Simulation summary

NaLa2WO6 [P2_1/c] was studied in r2SCAN+U, where its maximum local spin magnetic moment μ_spin within a sphere equals 0.42 μB, its average spin splitting in the highest 1 eV of occupied states equals 0.007 eV, its mean spin splitting ⟨ΔEs⟩ of the empty bands (lowest 1 eV) equals 0.012 eV and its energy change from the most favourable altermagnetic order to the most favourable competing order equals 0.2 meV per magnetic atom.
Within r2SCAN+rVV10, InSnSe2 [I4mm] is found to have an optical dielectric constant (real part, 633 nm) of 4.4 and an Im(ε) at 633 nm of 14.
Mg3Ga4Ge2 [P-62m] was studied in r2SCAN meta-GGA, where its first-neighbor distance r(Ga–Ge) equals 2.61 Å, its nearest-neighbour Ga–Ga distance equals 2.69 Å and its first-neighbor distance r(Mg–Ga) equals 2.84 Å.
Within r2SCAN+rVV10, Rb3Ce3PaTe8 [R-3m] is found to have a calculated energy band gap of 0.79 eV.
Within r2SCAN meta-GGA, La2Cu2AsO2Te [P4mm] is found to have a stiffness coefficient c11 of 150 GPa, a stiffness coefficient c12 of 48.9 GPa, a stiffness coefficient c13 of 52.4 GPa, a stiffness coefficient c33 of 89.3 GPa, a stiffness coefficient c44 of 37.1 GPa and a stiffness coefficient c66 of 45.7 GPa.
Within r2SCAN+rVV10, CsNI [C2/m] is found to have an electron DOS effective mass of 5.5 m_e, an effective density of states for electrons at T = 300 K of 3.2e+20 per cm³, an energy difference between the first and second conduction bands of 0.04 eV, a hole mass of 2.3 m_e, a m*_DOS,h of 6.5 m_e and an effective density of states in the valence band at 300 K of 4.1e+20 per cm³.
Within r2SCAN+U shifted to the HSE06 gap, Fe14O15 [P-1] is found to have a static refractive index n(0) of 2.28, an electronic contribution to the dielectric constant of 5.21, an index of refraction at 589 nm of 2.20, a zero-frequency electronic birefringence Δn(0) of 0.116, a 589 nm birefringence of 0.832 and a direct-transition absorption onset at α = 1 × 10⁴ cm⁻¹ of 1.92 eV.
Mg6Ag10Ga [P-31m] was studied in r2SCAN meta-GGA, where its V/N equals 18.1 Å³/atom.